Computed values

| formula | space group | method | V_zz(Au) [×10²¹ V/m²] | asymmetry parameter η of the Au EFG tensor | absolute value of the nuclear quadrupole coupling constant of gold [MHz] | highest-frequency Au NQR line [MHz] |
|---|---|---|---|---|---|---|
| Y3Cu4Au2 | C2/m | r2SCAN meta-GGA | 31.1 | 0.20 | 412 | 207 |